| Formula | System | Functional | Ionization energy [eV] |
|---|---|---|---|
| ZrPtS4 | two-dimensional (2D) nanosheet, ΔL/L0 = +2% along the in-plane direction orthogonal to a shortest lattice vector, other dimensions clamped | HSE06@PBE | 6.5 |
| SnGeSb4Te8 | two-dimensional (2D) nanosheet | HSE03 | 4.8 |
| MoS2 | sheet, +1.6% uniaxial strain in its plane, at right angles to a shortest lattice vector | DFT-PBE | 5.9 |
| InGaTe2 | two-dimensional (2D) nanosheet | DFT-HSE06 | 5.8 |